a photodiode's simulation (drift-diffusion, with HSE06's gap and AMSET on r2SCAN's bands) run on Sr2Ag5ScS6 in C2/m finished: photodiode f_3dB = 1.18 GHz, bandwidth × quantum efficiency = 1.18 GHz, J_sat = 125.0 A/cm², quantum efficiency at a wavelength of 355 nm = 100 %
a learned potential run on MoTaB2 in Amm2, pair: Mo Ta finished: lowest two-atom swap energy from a machine-learned potential (MLIP-relaxed cells, no DFT relaxation) = 0.14 eV, MLIP energy of the most stable alternative ordering relative to the crystal (smallest cells, or any cell if clearly below the crystal, relaxed with the MLIP but not DFT) = 3 meV per atom
Boltzmann equation in r2SCAN run on chalcopyrite NaPN2 in I-42d finished: off-diagonal share of the lattice thermal conductivity at 300 K from r2SCAN Boltzmann transport = 2.04 %, r2SCAN Boltzmann-transport lattice thermal conductivity anisotropy (highest/lowest direction) at 300 K = 1.10, 300 K lattice thermal conductivity (LTC) in the lowest-κ direction from r2SCAN Boltzmann transport calculations = 16.85 W/m-K, mean fractional phonon linewidth at T = 300 K from r²SCAN Boltzmann transport calculations = 1.29 %, average lattice thermal conductivity at 300 K from the Boltzmann transport equation with r2SCAN = 17.95 W/m-K
r2SCAN run on VNb2TaTe8 in R3m finished: mean imaginary relative permittivity ε″ due to interband transitions in the 800–2500 nm range = 7.0, average C_abs/V of a small sphere in water (λ = 700–1350 nm) = 3.5 μm² per μm³, average C_abs/V of a small sphere in water (λ = 400–700 nm) = 7.4 μm² per μm³